{"formula": "the reaction CH3OH* → CH3* + OH* on Rh(111) precovered with 6.0 Cl per nm²", "case": "1.01 nm² cell", "xc": "RPBE//rev-vdW-DF2", "activation barrier from the adsorbed reactant [eV]": 2.11, "reverse activation barrier from the separately adsorbed products [eV]": 1.64, "energy of the transition state relative to the gas-phase reactant [eV]": 2.11, "energy of the transition state less that on the clean surface, both relative to the gas [eV]": 0.14}
{"formula": "the reaction BN(C(CH3)(NCH3))(CH3)* → Me-amd* + B* on Ni(111)", "case": "Me-amd: N,N'-dimethylacetamidinate", "xc": "optB88-vdW//rev-vdW-DF2", "remark": "the same calculation in rev-vdW-DF2 missed its lab check", "activation barrier from the adsorbed reactant [eV]": 1.76}
{"formula": "conversion of an adsorbed C6 ring into an adsorbed C6 chain on the Al termination of Al3Ti(110)", "case": "chain-C6: a chain of bare carbon atoms, ring-C6: a ring of bare carbon atoms", "xc": "RPBE//rev-vdW-DF2", "remark": "the surface itself rearranges", "activation barrier from the adsorbed reactant [eV]": 0.68}
{"formula": "the reaction NH2CH2CH2NH* → NH2CH2CH2N* + H* on Al/Ni-terminated NiAl(110)", "xc": "r²SCAN+rVV10//rev-vdW-DF2", "remark": "the same calculation in rev-vdW-DF2 missed its lab check", "activation barrier from the adsorbed reactant [eV]": 1.04}
{"formula": "decomposition of adsorbed BOC(CH3)(CHC(CH3)(O)) to adsorbed acetylacetonate and adsorbed atomic boron on the (211) surface of iridium", "case": "acac: acetylacetonate", "xc": "RPBE//rev-vdW-DF2", "activation barrier from the adsorbed reactant [eV]": 1.03}
{"formula": "splitting of chemisorbed CHCHC into adsorbed CHCC and a hydrogen adatom on Al-terminated Al3Ta(110)", "xc": "optB88-vdW//rev-vdW-DF2", "remark": "the same calculation in rev-vdW-DF2 missed its lab check", "activation barrier from the adsorbed reactant [eV]": 1.65}
{"formula": "Ru(C2H5)(CO)2(a) → Ru(CO)2(a) + C2H5(a) on the ruthenium (10-15) surface", "xc": "rev-vdW-DF2", "remark": "this method missed its lab check", "activation barrier from the adsorbed reactant [eV]": 0.23}
{"formula": "reaction Ti(N(CH3)2)2(HCl)(NH2)Cl* → Ti(N(CH3)2)2(NH2)Cl* + HCl* on N/Ti-terminated TiN(100)", "xc": "optB88-vdW//rev-vdW-DF2", "remark": "the same calculation in rev-vdW-DF2 missed its lab check; freeing the products takes more than this barrier; only an estimate, as no saddle converged; a reactant or product has no intact minimum", "activation barrier from the adsorbed reactant [eV]": 0.18}
{"formula": "decomposition of surface-bound MoO(OH) to surface-bound MoO and OH on silicon-terminated Mo3Si(110)", "xc": "r²SCAN+rVV10//rev-vdW-DF2", "remark": "the same calculation in rev-vdW-DF2 missed its lab check", "activation barrier from the adsorbed reactant [eV]": 0.83}
{"formula": "H2* dissociation to 2 H* on CH2CHCH2/Mo(110) at a coverage of 2.7 CH2CHCH2/nm²", "case": "1.12 nm² cell", "xc": "RPBE//rev-vdW-DF2", "activation barrier from the adsorbed reactant [eV]": 0.01, "reverse activation barrier from the separately adsorbed products [eV]": 1.00, "energy of the transition state relative to the gas-phase reactant [eV]": -0.15, "energy of the transition state less that on the clean surface, both relative to the gas [eV]": -0.02}
{"formula": "CH3N(ads) → CH2N(ads) + H(ads) on Al-terminated θ-phase CuAl2(001)", "xc": "r²SCAN+rVV10//rev-vdW-DF2", "remark": "the same calculation in rev-vdW-DF2 missed its lab check", "activation barrier from the adsorbed reactant [eV]": 1.41}
{"formula": "reaction SiH3CH3* → CH3* + SiH3* on Si-terminated IrSi(011) (axes b < a < c) precovered with 3.2 (Cp) per nm²", "case": "1.57 nm² cell", "xc": "rev-vdW-DF2", "remark": "this method missed its lab check on clean surfaces' barriers; only an estimate, as no saddle converged", "activation barrier from the adsorbed reactant [eV]": 1.90, "reverse activation barrier from the separately adsorbed products [eV]": 3.17, "energy of the transition state relative to the gas-phase reactant [eV]": 1.59}
{"formula": "reaction CHC* → CH* + C* on Si-terminated ZrSi2(021) (axes c < a < b)", "xc": "r²SCAN+rVV10//rev-vdW-DF2", "remark": "the same calculation in rev-vdW-DF2 missed its lab check", "activation barrier from the adsorbed reactant [eV]": 1.30}
{"formula": "decomposition SiClI* → SiI* + Cl* over Si-terminated PtSi(011), indexed with b < a < c", "xc": "optB88-vdW//rev-vdW-DF2", "remark": "the same calculation in rev-vdW-DF2 missed its lab check", "activation barrier from the adsorbed reactant [eV]": 0.40}
{"formula": "the reaction CH2NH* → CH2* + NH* on Co(0001)", "xc": "rev-vdW-DF2", "remark": "this method missed its lab check", "activation barrier from the adsorbed reactant [eV]": 0.84, "energy of the transition state relative to the gas-phase reactant [eV]": -0.69}
{"formula": "scission of surface-bound Ni(PF3)2 into surface-bound Ni(PF3) and PF3 on the Ni/Si termination of NiSi(111)", "xc": "RPBE//rev-vdW-DF2", "activation barrier from the adsorbed reactant [eV]": 0.44}
{"formula": "splitting of chemisorbed Ta(CH3)2Cl into adsorbed Ta(CH3)2 and a chlorine adatom on Si-terminated TaSi2(10-12)", "xc": "RPBE//rev-vdW-DF2", "remark": "the surface itself rearranges", "activation barrier from the adsorbed reactant [eV]": 0.55}
{"formula": "the reaction AlFI3* → AlI3* + F* on Al-terminated γ-TiAl(110)", "xc": "RPBE//rev-vdW-DF2", "remark": "the path may rise further; only an estimate, as no saddle converged; a reactant or product has no intact minimum; further bonds break past the saddle", "activation barrier from the adsorbed reactant [eV]": 1.03}
{"formula": "the reaction AlCl2I* → AlClI* + Cl* on Al/Ir-terminated IrAl(110)", "xc": "optB88-vdW//rev-vdW-DF2", "remark": "the same calculation in rev-vdW-DF2 missed its lab check; the saddle has no imaginary mode on a rigid slab; the saddle is mainly another motion than the bond's breaking", "activation barrier from the adsorbed reactant [eV]": 0.45, "energy of the transition state relative to the gas-phase reactant [eV]": -2.20}
{"formula": "the reaction Rh(CH2CHCH2)* → Rh(CH2CHCH)* + H* on Al/Rh-terminated RhAl(110)", "xc": "rev-vdW-DF2", "remark": "this method missed its lab check", "activation barrier from the adsorbed reactant [eV]": 0.71}
{"formula": "*CH3CH(CH3)CH3 → *CH3CH(CH2)CH3 + *H on the Al/Co-terminated CoAl(110) facet", "xc": "RPBE//rev-vdW-DF2", "remark": "the reactant is unbound in this method, so this means little", "activation barrier from the adsorbed reactant [eV]": 0.85}
{"formula": "reaction CO* → C* + O* on Si-terminated CoSi2(111) precovered with 3.6 CO per nm²", "case": "1.12 nm² cell", "xc": "RPBE//rev-vdW-DF2", "activation barrier from the adsorbed reactant [eV]": 2.42, "reverse activation barrier from the separately adsorbed products [eV]": 0.49, "energy of the transition state relative to the gas-phase reactant [eV]": 1.88, "energy of the transition state less that on the clean surface, both relative to the gas [eV]": 0.50}
{"formula": "scission of CH4* into CH3* and H* on the (100) face of the δ phase of Ni2Si terminated by Ni (axes b < a < c)", "xc": "r²SCAN+rVV10//rev-vdW-DF2", "remark": "the same calculation in rev-vdW-DF2 missed its lab check", "activation barrier from the adsorbed reactant [eV]": 0.87, "energy of the transition state relative to the gas-phase reactant [eV]": 0.50}
{"formula": "reaction cyclo[CH(SiCl)CHCHCHCH]* → cyclo[CH(Si)CHCHCHCH]* + Cl* on Si-terminated TiSi(210) (axes b < c < a)", "xc": "optB88-vdW//rev-vdW-DF2", "remark": "the same calculation in rev-vdW-DF2 missed its lab check", "activation barrier from the adsorbed reactant [eV]": 0.27}